Simulation summary

When MoTl2OF5 [I4mm] is calculated with r²SCAN+U+rVV10, the energy separation between the spin-up and spin-down valence band maxima is 1.09 eV and the opposite-spin conduction band edge above the CBM is 0.60 eV.
We ran r²SCAN+U on CsTl2UBr6 [P21/c] and found that its energy separation between the spin-up and spin-down valence band maxima is 1.93 eV and its opposite-spin conduction band edge above the CBM is 0.06 eV.
We ran r²SCAN+U+rVV10 on TlMgVCl6 [C2/c] and found that its energy separation between the spin-up and spin-down valence band maxima is 0.30 eV and its opposite-spin conduction band edge above the CBM is 1.21 eV.
We ran r²SCAN+rVV10 on Cs4Ce3YS8 [R-3m] and found that its energy separation between the spin-up and spin-down valence band maxima is 0.03 eV and its opposite-spin conduction band edge above the CBM is 0.03 eV.
We ran r²SCAN+U on FeCdCaF6 [P4_2nm] and found that its energy separation between the spin-up and spin-down valence band maxima is 1.90 eV and its opposite-spin conduction band edge above the CBM is 0.18 eV.
When CuMgMn3O8 [C2/m] is calculated with r²SCAN+U, the energy separation between the spin-up and spin-down valence band maxima is 0.34 eV and the opposite-spin conduction band edge above the CBM is 0.64 eV.
We ran r²SCAN+rVV10 on PuSc2Rb3S6 [C2/m] and found that its energy separation between the spin-up and spin-down valence band maxima is 1.38 eV and its opposite-spin conduction band edge above the CBM is 0.19 eV.
We ran r²SCAN+U on UIn2Br4Cl2 [C2/m] and found that its energy separation between the spin-up and spin-down valence band maxima is 0.33 eV and its opposite-spin conduction band edge above the CBM is 0.93 eV.
We ran r²SCAN+rVV10 on C10H20Cl2CuN4O10 [P-1] and found that its energy separation between the spin-up and spin-down valence band maxima is 0.04 eV and its opposite-spin conduction band edge above the CBM is 1.75 eV.
When NpPbRbCl6 [P-31c] is calculated with r²SCAN+U, the energy separation between the spin-up and spin-down valence band maxima is 1.74 eV and the opposite-spin conduction band edge above the CBM is 0.58 eV.
We ran r²SCAN+U on Cu3Ra2O4Br2 [I4/mmm] and found that its energy separation between the spin-up and spin-down valence band maxima is 0.97 eV and its opposite-spin conduction band edge above the CBM is 0.02 eV.
We ran r²SCAN+U on TiSr2F7 [P2_1/c] and found that its energy separation between the spin-up and spin-down valence band maxima is 3.90 eV and its opposite-spin conduction band edge above the CBM is 0.73 eV.
We ran r²SCAN+U on Cr3SbP6O24 [P1] and found that its energy separation between the spin-up and spin-down valence band maxima is 0.48 eV and its opposite-spin conduction band edge above the CBM is 2.06 eV.
We ran r²SCAN+rVV10 on Na3ScPu2Se6 [C2/m] and found that its energy separation between the spin-up and spin-down valence band maxima is 1.33 eV and its opposite-spin conduction band edge above the CBM is 0.65 eV.
We ran r²SCAN+U on NpCaLi2Cl8 [P-1] and found that its energy separation between the spin-up and spin-down valence band maxima is 0.22 eV and its opposite-spin conduction band edge above the CBM is 0.73 eV.
When Bi12FeO20 [I222] is calculated with r²SCAN+U, the energy separation between the spin-up and spin-down valence band maxima is 0.08 eV and the opposite-spin conduction band edge above the CBM is 1.69 eV.